DFT results

[HSE06] hexagonal La₂O₃ (space group P3̄m1, trigonal), substitutional Co on the La site (CoLa), charge +1, spin 5/2, about C3v symmetry, nucleus: La with 7 O at 2.32 to 2.72 Å, 3.35 Å from the atom with the most spin, mean of 3 alike (remark: hardly checked against measurements for such a metal; the isotropic part lacks core polarization): lanthanum-139 principal hyperfine constant closest to zero = 5.71 MHz, intermediate-magnitude principal value of the ¹³⁹La hyperfine tensor = 6.16 MHz, largest-magnitude principal value of the ¹³⁹La hyperfine tensor = 11.7 MHz